Calculated properties

| Formula | Symmetry | Method | Result |
|---|---|---|---|
| Mg3Pd2PtGa3 | P-62m | GGA-PBEsol | volume 16.3 Å³/atom |
| In2Au2Sn | P-3m1 | r²SCAN | lattice parameter a 4.567 Å; c-axis lattice parameter 6.583 Å; calculated density 10.37 g/cm³; mean nearest-neighbor separation 2.821 Å |